Computed values

[r²SCAN molecular dynamics] α-cristobalite SiO2(101) bearing 4.9 F per nm², subsequently dosed with 0.6 HF per nm², recoil ejection of SiF(OH) from the surface, recoil group: whole SiF(OH), direction: outward normal, Si-O bonds to surface: 2, depth of group's Si below highest atom: 1.47 Å, cell: 1.63 nm², temperature: 0 K (remark: not checked against measurements): estimated kinetic energy of outward center-of-mass motion of escaped SiFO(OH) for a recoil of 17.18 eV = 0.44 eV, estimated kinetic energy of outward center-of-mass motion of escaped SiFO(OH) for a recoil of 18.13 eV = 1.37 eV, estimated kinetic energy of outward center-of-mass motion of escaped SiFO(OH) for a recoil of 19.19 eV = 2.38 eV